First-principles data

Crystal; Method; Remark; Thermochemical threshold at 0 K [eV]
gas-phase dissociative electron attachment e⁻ + SiCl2(SMe) → SiCl(SMe)⁻ + Cl; PBE0-D3(BJ)//ωB97X-D3(BJ); not checked against measurements; 1.97